Task: estimate the HSE06 on r2SCAN geometries result for an O atom (bonded to 1 In and 2 Ga at 1.83 to 2.27 Å) in a-InGaO (In:Ga = 1:1) (quenched structure 3, no defects) (remark: such values missed their lab check; a learned potential made the glass).
Answer: C_Q(¹⁷O) 5.65 MHz

Task: estimate the HSE06 on r2SCAN geometries result for an O atom (bonded to 1 Ga and 2 Zn; 2.77 Å from the defect) at an O vacancy holding one H (charge -1; as H on metal; the missing O was bonded to 1 In, 1 Ga and 2 Zn; nearest metals Zn at 1.9 Å, Zn at 2.1 Å, In at 2.7 Å, Ga at 2.7 Å and Zn at 3.1 Å) in non-crystalline InGaZnO4 (remark: such values missed their lab check; a learned potential made the glass; metals trap two of the electrons, and in HSE06 such forms are almost never as stable as charge +1).
Answer: C_Q(¹⁷O) 4.70 MHz